DFT results

1. Pd2Cu2InSn (I4mm, No. 107): DFT (r2SCAN) formation enthalpy -0.2 eV per atom
2. AsSeCl (C2/m, No. 12), P = 3 GPa: rVV10 cell length a 12.04 Å, lattice parameter b 3.720 Å, length of lattice vector c 6.394 Å, crystal density 4.486 g/cm^3, average nearest-neighbor distance 2.642 Å, shortest Se nearest-neighbour distance 2.575 Å